Relaxed structures from a DFT study of C on O's site next to N on O's site in HfO2 (Pca21); at a 4-fold site of O

They can include metastable forms, forms that only their symmetry keeps from distorting, and reference structures, such as a clean host or a free molecule. Many lattices were held, and may come from another functional. Learned potentials proposed many of the starting structures, and made any amorphous part.

A supercell with the defect (1 C, 32 Hf, 1 N and 62 O atoms, net moment 1 μB), relaxed in r2SCAN:
96
Lattice="10.4922 0 0 0 5.0301 10.1176 5.2461 -10.0602 0" pbc="T T T"
Hf 5.197 -3.701 0.11
N 6.56 -5.25 0.756
O 11.872 -5.241 1.267
O 3.929 -4.852 1.293
O 9.297 -4.867 1.255
O 1.381 -0.226 1.266
O 6.635 -0.237 1.299
O 4.004 0.192 1.264
O 9.262 0.189 1.272
O 3.373 -2.206 1.744
O 5.933 -7.932 1.835
O 11.181 -7.928 1.828
O 13.778 -7.214 1.836
O 11.185 -2.875 1.838
O 8.573 -2.185 1.815
O 8.575 -7.203 1.897
O 5.924 -2.882 1.919
Hf 7.698 -3.903 2.411
Hf 5.028 -6.234 2.469
Hf 10.345 -6.212 2.548
Hf 12.927 -3.856 2.53
Hf 10.305 -1.175 2.547
Hf 2.43 1.151 2.546
Hf 5.059 -1.149 2.572
Hf 7.683 1.155 2.556
O 6.49 -5.246 3.617
O 11.73 -5.223 3.795
O 3.859 -4.832 3.79
O 9.096 -4.824 3.752
O 1.211 -0.198 3.8
O 3.835 0.189 3.813
O 9.069 0.178 3.803
O 6.456 -0.206 3.877
O 15.043 -7.189 4.334
O 12.428 -2.851 4.344
O 9.819 -7.183 4.383
O 7.195 -2.9 4.352
O 4.539 -2.163 4.366
O 9.788 -2.143 4.383
O 1.926 2.153 4.361
O 7.172 2.163 4.36
Hf 8.047 -6.196 5.007
Hf 5.441 -3.865 5.006
Hf 10.67 -3.845 5.044
Hf 13.295 -6.196 5.056
Hf 2.811 -1.172 5.101
Hf 8.027 -1.186 5.109
Hf 5.427 1.19 5.124
Hf 10.648 1.17 5.058
O 6.629 -5.232 6.241
O 11.896 -5.213 6.31
O 9.256 -4.811 6.282
O 14.519 -4.828 6.309
O 11.905 -0.179 6.323
O 9.278 0.19 6.317
O 4.041 0.205 6.359
O 6.663 -0.19 6.492
O 11.226 -2.857 6.847
O 3.313 2.891 6.847
O 5.942 -2.858 6.886
O 8.58 -2.163 6.919
O 3.343 -2.135 6.934
O 0.687 2.157 6.882
O 5.95 2.185 6.897
O 8.556 2.859 6.885
Hf 10.313 -6.158 7.542
Hf 15.555 -6.205 7.564
Hf 7.68 -3.867 7.553
Hf 12.962 -3.856 7.583
Hf 10.353 -1.155 7.553
Hf 2.454 1.195 7.582
Hf 5.092 -1.149 7.697
Hf 7.689 1.208 7.711
O 6.472 -5.263 8.809
O 11.734 -5.23 8.839
O 9.107 -4.79 8.817
O 14.359 -4.84 8.843
O 11.719 -0.2 8.848
O 9.147 0.182 8.847
O 3.776 0.202 8.877
O 4.503 2.975 9.326
O 12.451 -2.915 9.425
O 9.927 -2.213 9.359
C 6.443 -0.274 9.424
O 1.925 2.17 9.418
O 7.113 2.219 9.44
O 9.772 2.852 9.392
O 7.226 -2.992 9.451
O 4.536 -2.184 9.459
Hf 5.428 -3.884 10.115
Hf 10.691 -3.913 10.115
Hf 8.224 -1.318 10.103
Hf 13.245 -1.188 10.113
Hf 10.675 1.169 10.109
Hf 2.778 3.909 10.083
Hf 8.052 3.87 10.115

A supercell with the defect (1 C, 32 Hf, 1 N and 62 O atoms, net moment 1 μB), relaxed in HSE06:
96
Lattice="10.4922 0 0 0 5.0301 10.1176 5.2461 -10.0602 0" pbc="T T T"
Hf 5.429 -8.909 0.005
Hf 10.689 -8.935 0.006
Hf 13.246 -6.22 0.001
Hf 8.051 -1.163 0.006
Hf 5.197 -3.703 0.119
N 6.57 -5.234 0.752
O 11.88 -5.232 1.27
O 3.938 -4.86 1.299
O 9.303 -4.874 1.259
O 1.394 -0.213 1.269
O 6.646 -0.223 1.304
O 4.016 0.18 1.267
O 9.275 0.178 1.275
O 3.381 -2.218 1.733
O 5.94 -7.92 1.824
O 11.189 -7.916 1.819
O 13.785 -7.225 1.823
O 11.194 -2.865 1.826
O 8.58 -2.194 1.803
O 8.583 -7.214 1.882
O 5.934 -2.868 1.906
Hf 7.695 -3.897 2.421
Hf 5.022 -6.241 2.483
Hf 12.926 -3.854 2.536
Hf 10.342 -6.213 2.553
Hf 5.059 -1.151 2.579
Hf 10.306 -1.178 2.553
Hf 2.431 1.156 2.553
Hf 7.683 1.16 2.564
O 6.474 -5.232 3.618
O 11.717 -5.212 3.8
O 3.844 -4.844 3.798
O 9.082 -4.838 3.756
O 1.196 -0.186 3.802
O 3.819 0.175 3.814
O 9.056 0.167 3.804
O 6.444 -0.196 3.883
O 7.164 -7.896 4.349
O 15.032 -7.201 4.323
O 7.188 -2.891 4.34
O 12.419 -2.841 4.332
O 12.41 -7.887 4.351
O 9.811 -7.196 4.37
O 4.531 -2.175 4.355
O 9.78 -2.155 4.37
Hf 8.05 -6.203 5.017
Hf 5.442 -3.862 5.015
Hf 13.293 -6.199 5.066
Hf 10.67 -3.841 5.053
Hf 2.812 -1.179 5.108
Hf 8.029 -1.19 5.114
Hf 5.427 1.195 5.132
Hf 10.65 1.172 5.065
O 6.645 -5.221 6.244
O 11.909 -5.203 6.317
O 9.272 -4.823 6.288
O 14.532 -4.841 6.315
O 11.919 -0.17 6.327
O 9.295 0.173 6.313
O 4.053 0.194 6.361
O 6.674 -0.181 6.501
O 11.237 -2.846 6.836
O 3.325 2.878 6.836
O 5.951 -2.848 6.874
O 8.591 -2.175 6.905
O 3.353 -2.146 6.922
O 0.696 2.167 6.87
O 5.959 2.197 6.885
O 8.567 2.847 6.875
Hf 10.315 -6.162 7.554
Hf 15.556 -6.21 7.574
Hf 7.683 -3.863 7.561
Hf 12.964 -3.852 7.592
Hf 10.356 -1.158 7.559
Hf 2.456 1.197 7.589
Hf 5.094 -1.154 7.702
Hf 7.691 1.216 7.719
O 6.462 -5.255 8.815
O 11.722 -5.217 8.846
O 14.348 -4.85 8.848
O 9.095 -4.804 8.823
O 9.141 0.176 8.846
O 11.71 -0.192 8.853
O 3.767 0.191 8.878
O 9.912 -2.221 9.35
O 4.491 2.959 9.317
O 7.216 -2.981 9.436
O 12.441 -2.901 9.413
O 4.528 -2.194 9.446
C 6.441 -0.266 9.43
O 1.914 2.177 9.406
O 7.106 2.234 9.425
O 9.763 2.841 9.382
Hf 8.218 -1.314 10.104
Hf 10.673 1.17 10.115
Hf 2.778 3.903 10.09

A supercell with the defect (1 C, 32 Hf, 1 N and 62 O atoms, net moment 1 μB), relaxed in PBEsol:
96
Lattice="10.4922 0 0 0 5.0301 10.1176 5.2461 -10.0602 0" pbc="T T T"
Hf 5.19 -3.696 0.109
N 6.563 -5.246 0.749
O 11.874 -5.241 1.271
O 3.932 -4.856 1.298
O 9.298 -4.867 1.256
O 1.38 -0.228 1.271
O 6.633 -0.241 1.303
O 4.002 0.193 1.268
O 9.261 0.189 1.277
O 3.376 -2.208 1.734
O 5.935 -7.93 1.83
O 11.181 -7.931 1.825
O 13.776 -7.215 1.836
O 11.186 -2.877 1.835
O 8.573 -2.186 1.814
O 8.574 -7.201 1.894
O 5.92 -2.885 1.921
Hf 7.693 -3.908 2.402
Hf 5.024 -6.237 2.472
Hf 10.345 -6.211 2.545
Hf 12.926 -3.856 2.528
Hf 10.304 -1.176 2.547
Hf 2.429 1.15 2.545
Hf 5.057 -1.148 2.571
Hf 7.68 1.152 2.555
O 6.49 -5.248 3.622
O 11.731 -5.224 3.799
O 3.859 -4.832 3.795
O 9.096 -4.822 3.752
O 1.212 -0.2 3.805
O 3.835 0.191 3.819
O 9.069 0.178 3.808
O 6.456 -0.208 3.881
O 15.04 -7.189 4.332
O 7.196 -2.902 4.346
O 12.428 -2.851 4.34
O 9.818 -7.181 4.38
O 4.537 -2.163 4.364
O 9.787 -2.141 4.382
O 1.925 2.152 4.358
O 7.17 2.162 4.358
Hf 8.048 -6.194 5.002
Hf 5.444 -3.865 5.003
Hf 10.672 -3.845 5.04
Hf 13.295 -6.197 5.056
Hf 2.814 -1.173 5.104
Hf 8.027 -1.186 5.108
Hf 5.427 1.19 5.123
Hf 10.649 1.167 5.057
O 6.627 -5.234 6.245
O 11.894 -5.212 6.313
O 9.253 -4.806 6.283
O 14.518 -4.826 6.313
O 11.905 -0.178 6.327
O 9.276 0.193 6.322
O 4.04 0.208 6.367
O 6.663 -0.19 6.494
O 11.229 -2.856 6.842
O 3.314 2.895 6.843
O 5.943 -2.856 6.88
O 8.582 -2.161 6.919
O 3.346 -2.131 6.937
O 0.687 2.156 6.879
O 5.951 2.186 6.895
O 8.553 2.86 6.886
Hf 10.311 -6.154 7.536
Hf 7.677 -3.867 7.548
Hf 10.354 -1.152 7.548
Hf 15.552 -6.205 7.561
Hf 12.962 -3.855 7.581
Hf 2.455 1.197 7.579
Hf 5.099 -1.142 7.704
Hf 7.683 1.204 7.715
O 6.472 -5.265 8.812
O 11.737 -5.235 8.842
O 9.108 -4.787 8.819
O 14.362 -4.838 8.848
O 11.721 -0.201 8.852
O 3.775 0.206 8.884
O 9.148 0.18 8.851
O 4.502 2.978 9.319
O 7.224 -2.993 9.448
O 12.454 -2.92 9.424
O 9.933 -2.214 9.353
C 6.44 -0.279 9.431
O 1.924 2.171 9.415
O 7.109 2.213 9.447
O 9.769 2.851 9.388
O 4.539 -2.18 9.464
Hf 5.43 -3.886 10.114
Hf 10.693 -3.916 10.113
Hf 8.232 -1.323 10.097
Hf 13.247 -1.189 10.112
Hf 10.677 1.168 10.106
Hf 2.78 3.912 10.079
Hf 8.054 3.869 10.114

A supercell with the defect (1 C, 32 Hf, 1 N and 62 O atoms, net moment 1 μB), relaxed in RPBE:
96
Lattice="10.4922 0 0 0 5.0301 10.1176 5.2461 -10.0602 0" pbc="T T T"
Hf 5.203 -3.703 0.084
N 6.543 -5.28 0.749
O 9.284 -4.853 1.244
O 11.859 -5.253 1.259
O 3.918 -4.836 1.277
O 6.62 -0.256 1.292
O 1.363 -0.242 1.259
O 3.988 0.213 1.258
O 9.244 0.206 1.266
O 11.164 -7.948 1.847
O 3.35 -2.176 1.769
O 8.556 -2.165 1.838
O 5.919 -7.949 1.851
O 8.553 -7.177 1.922
O 13.762 -7.192 1.858
O 5.901 -2.91 1.936
O 11.166 -2.893 1.857
Hf 5.036 -6.222 2.443
Hf 7.697 -3.907 2.393
Hf 10.347 -6.209 2.538
Hf 12.927 -3.854 2.522
Hf 10.304 -1.172 2.54
Hf 2.43 1.148 2.538
Hf 7.682 1.152 2.546
Hf 5.057 -1.149 2.561
O 6.511 -5.266 3.607
O 9.114 -4.803 3.741
O 11.749 -5.239 3.787
O 3.88 -4.817 3.775
O 1.231 -0.216 3.795
O 3.856 0.21 3.809
O 9.086 0.195 3.799
O 6.472 -0.222 3.87
O 15.064 -7.167 4.349
O 9.837 -7.161 4.404
O 7.213 -2.919 4.367
O 12.446 -2.87 4.363
O 4.555 -2.143 4.385
O 9.805 -2.121 4.406
O 1.944 2.132 4.383
O 7.187 2.143 4.38
Hf 8.046 -6.19 4.99
Hf 13.301 -6.196 5.042
Hf 5.442 -3.867 4.991
Hf 10.672 -3.849 5.031
Hf 10.646 1.169 5.049
Hf 2.814 -1.166 5.093
Hf 8.027 -1.184 5.102
Hf 5.428 1.185 5.115
O 6.609 -5.251 6.231
O 11.879 -5.229 6.298
O 9.235 -4.792 6.27
O 14.501 -4.811 6.297
O 11.889 -0.192 6.315
O 9.255 0.212 6.318
O 4.026 0.219 6.354
O 6.65 -0.206 6.484
O 5.924 -2.874 6.9
O 11.209 -2.877 6.865
O 8.562 -2.143 6.944
O 11.161 2.138 6.902
O 5.929 2.161 6.926
O 3.295 2.914 6.865
O 8.535 2.874 6.905
O 3.327 -2.114 6.956
Hf 10.309 -6.153 7.526
Hf 15.55 -6.202 7.548
Hf 7.674 -3.871 7.538
Hf 10.351 -1.152 7.542
Hf 12.961 -3.858 7.57
Hf 2.453 1.195 7.569
Hf 5.098 -1.143 7.697
Hf 7.683 1.195 7.709
O 6.485 -5.277 8.798
O 11.753 -5.251 8.828
O 9.123 -4.769 8.805
O 14.376 -4.825 8.834
O 11.735 -0.21 8.839
O 9.157 0.191 8.845
O 3.793 0.22 8.87
O 4.525 3.006 9.348
O 12.472 -2.94 9.447
O 9.955 -2.195 9.378
C 6.447 -0.291 9.415
O 1.945 2.156 9.438
O 9.788 2.87 9.409
O 7.237 -3.009 9.468
O 4.549 -2.166 9.482
O 7.129 2.19 9.472
Hf 5.427 -3.889 10.105
Hf 10.694 -3.922 10.104
Hf 8.23 -1.324 10.096
Hf 13.245 -1.186 10.102
Hf 10.679 1.168 10.099
Hf 2.778 3.917 10.074
Hf 8.054 3.873 10.105
